hybrid DFT (HSE06) gives N on O's site with added F near the interface of amorphous SiO2 on amorphous InGaZnO4 (model 2) (3.5 Å into the amorphous InGaZnO4 from interface 1) (remark: one site in one model; includes a wider rearrangement of the stack; an unsure charge correction; this method missed its lab check) a +4/+3 trap level above the valence band edge of amorphous InGaZnO4 of 1.62 eV.